Calculated properties

- C14 YOs2(10-10) surface in #194, 9.1 Å thick film: r2SCAN E_vac − E_F 3.12 eV
- orthorhombic HfWO4(010) surface in #65, 13.9 Å thick film: PBE E_vac − E_F 3.61 eV
- cubic Au3Zn(111) surface in #221, 4.6 Å thick film: PBEsol E_vac − E_F 4.96 eV
- rhombohedral AlCu(10-10) surface in #166, 6.4 Å thick film: PBEsol E_vac − E_F 4.36 eV